At the r2SCAN level, ordered Sr0.5Ca0.5Au2In in R-3m shows a nearest neighbours (Au–In) of 2.84 Å, a nearest neighbours (Ca–Au) of 3.02 Å and a nearest neighbours (Sr–Au) of 3.29 Å. At the r2SCAN level, Ca5C4S in Cm shows a states at the Fermi level of 0.37 per eV per atom.